HSE06 ΔSCF on r²SCAN+rVV10 geometries predicts that a surface Al atom (bonded to 3 O, and to F of the adsorbate; 0.3 Å above the adsorbate-free surface's top heavy atom; one of 3 alike) beside intact adsorbed TaF5 on bare α-Al2O3(0001) (coverage 0.73 per nm²) (remark: its lab check passed, but had no case like this) has an Al 2p3/2 core-level shift with respect to the substrate line of 0.67 eV.